Computed values

La6OsInGe in Immm by r²SCAN => heat of formation -0.46 eV atom⁻¹
stannite Cu₂ZnGeS₄ in I4̄2m by r²SCAN => r2SCAN-calculated ε$_{inf}$ 8.12 [experiment: Cu2ZnGeS4 (phase not stated): electronic permittivity = 6.3 (Sellmeier extrapolation to infinite wavelength, spectroscopic ellipsometry)]